We ran r2SCAN+rVV10 on a C atom (in C2H6Al; bonded to 3 H and Al; one of 2 alike) of the adsorbed product of the step O-SiMe3* + Al2Me6 → O-Al2Me5* + SiMe4 (earlier: SiMe3(NMe2) binds at O-H and loses NMe2 as HNMe2) on α-cristobalite SiO2(101) surface with 4.9 single silanol groups per nm² (0.61 nm⁻² coverage) (remark: the product may have lower forms) and found that its length of the shortest carbon–hydrogen bond is 1.09 Å, its longest C–H bond length is 1.10 Å, its bond distance R(C–Al) is 1.95 Å and its vertical distance above the highest heavy atom of the adsorbate-free surface is 2.6 Å.